{"compound": "α-cristobalite SiO₂(101) with 4.9 single Si-OH groups per nm²", "system": "reaction O-Ga(NMe2)2* + H → O-Ga(NMe2)(NMeCH2)* + H2 (hydrogen abstraction by a radical; following O-H* + Ga(NMe2)3 → O-Ga(NMe2)2* + HNMe2; the grafted Ga is bonded to one O and one OH of the surface), 1.63 nm² supercell", "method": "transition-state theory on HSE06-D3(BJ)//r²SCAN+rVV10", "remark": "not checked against measurements", "log₁₀ of the rate of crossing the barrier from the gas, per free site, in s⁻¹, at p = 1 Torr and T = 100 °C": 5.0, "log₁₀ of the rate of crossing the barrier from the gas, per free site, in s⁻¹, at p = 1 Torr and T = 200 °C": 5.1, "log₁₀ of the rate of crossing the barrier from the gas, per free site, in s⁻¹, at p = 1 Torr and T = 300 °C": 5.1, "log₁₀ of the rate of crossing the barrier from the gas, per free site, in s⁻¹, at p = 1 Torr and T = 400 °C": 5.2}
{"compound": "the gas-phase ion-pair formation e⁻ + Si(NMe2)2(OMe) → Si(NMe2)2⁺ + OCH3⁻ + e⁻", "method": "CCSD(T)//ωB97X-D3(BJ)", "remark": "not checked against measurements", "thermochemical threshold at 0 K [eV]": 8.90}
{"compound": "attack of HF(aq) that breaks the Si–N bond of SiF₃-NHSiH₃ (a cluster representing silicon nitride)", "system": "1 further explicit water, etchant at 1 mol/L, associative path", "method": "ωB97M-V/SMD//B3LYP-D4", "remark": "this method missed its lab check; no saddle was found, so a constrained structure stands in for it", "Gibbs free energy of the fourth transition state (Si-N bond cleavage) relative to the separated reactants at 25 °C [kJ mol⁻¹]": 6.0}
{"compound": "gaseous Co(NH2)(cod)⁻", "system": "anion of: amido(1,5-cyclooctadiene)cobalt", "method": "ωB97M-V//ωB97X-D3(BJ)", "remark": "spin-contaminated", "spin multiplicity of the lowest electronic state": 2}